DFT results

- Ca13Ni2Sn2 (Immm, orthorhombic): r²SCAN density 2.61 g/cm³, energy above competing phases 77 meV/atom, cohesive energy 2.74 eV/atom, states at Fermi level 0.56 per eV per atom
- Cs2NaLaSb2 (Ibam, orthorhombic): r²SCAN density 4.11 g/cm³, cohesive energy 2.79 eV/atom
- Rb4BiSnI3 (R3m): r²SCAN+rVV10 density 4.33 g/cm³, energy above competing phases 40 meV/atom, cohesive energy 2.74 eV/atom
- RbTl3Te4 (I422, tetragonal): r²SCAN+rVV10 density 7.29 g/cm³, energy above competing phases 14 meV/atom, cohesive energy 2.71 eV/atom
- MgTiVO4 (P4_122, tetragonal): r²SCAN+rVV10 density 4.16 g/cm³, cohesive energy 6.33 eV/atom
- Cs2ZnSn (I4/m, tetragonal): r²SCAN density 3.91 g/cm³, energy above competing phases 55 meV/atom, cohesive energy 1.73 eV/atom
- YAlTeO6 (P312, trigonal): r²SCAN density 5.28 g/cm³, cohesive energy 5.60 eV/atom
- LiCaSb (F-43m, cubic): r²SCAN density 3.78 g/cm³, energy above competing phases 175 meV/atom, cohesive energy 3.01 eV/atom
- Mg(HCO2)2 (I-42d, tetragonal): PBE density 0.56 g/cm³, energy above competing phases 175 meV/atom, cohesive energy 5.11 eV/atom
- Cs2Li3I5 (C2/m): r²SCAN+rVV10 density 4.04 g/cm³, energy above competing phases 0 meV/atom, cohesive energy 2.91 eV/atom
- FePt2Zn (P4/mmm, tetragonal): r²SCAN density 15.04 g/cm³, energy above competing phases 47 meV/atom, cohesive energy 4.81 eV/atom, states at Fermi level 0.72 per eV per atom
- holmium oxide bromide (HoOBr) (P4/ncc, tetragonal): r²SCAN+rVV10 density 6.73 g/cm³, energy above competing phases 17 meV/atom
- La6Lu3Ir (P6_3/mmc, hexagonal): r²SCAN density 7.72 g/cm³, cohesive energy 4.57 eV/atom, states at Fermi level 1.31 per eV per atom
- Pb2PtO4 (Pbam, orthorhombic): r²SCAN density 9.67 g/cm³, cohesive energy 4.26 eV/atom
- CaMgPd (Pnma): r²SCAN density 4.23 g/cm³, energy above competing phases -22 meV/atom, cohesive energy 3.23 eV/atom, states at Fermi level 0.40 per eV per atom
- Li3Si (C2/m): PBE density 1.18 g/cm³, energy above competing phases 86 meV/atom, cohesive energy 2.52 eV/atom, states at Fermi level 0.27 per eV per atom